Q: What does DFT (LDA) give for a two-dimensional structure of FeNiI2Br2 (remark: doubtful: it includes the strain energy of another functional's geometry)?
A: The enthalpy of mixing from the two-dimensional end members NiIBr and FeIBr of the same structure type is 4.686 meV/atom.